First-principles data

| Formula | System | Functional | Remark | Electronic reaction energy [eV] | Reaction free energy with each gas at 1 bar (200 °C) [eV] | Reaction free energy with each gas at 1 bar (300 °C) [eV] | Reaction free energy with each gas at 1 bar (400 °C) [eV] |
|---|---|---|---|---|---|---|---|
| reaction Ru(dmpd)2(g) + 3 H2(g) → Ru(s) + 7 C2H4(g) | dmpd: 2,4-dimethylpentadienyl | optB88-vdW//rev-vdW-DF2 | this method missed its lab check, putting depositions too far uphill | 2.26 | -0.64 | -1.27 | -1.88 |
| deposition of solid Mo from gaseous Mo(CH2CHCHCH2)3 and HCOOH by Mo(CH2CHCHCH2)3 + 12 HCOOH → Mo + 24 CO + 21 H2, with all other species gaseous | - | RPBE//rev-vdW-DF2 | this method missed its lab check, putting depositions too far uphill | 23.73 | -2.83 | -7.26 | -11.71 |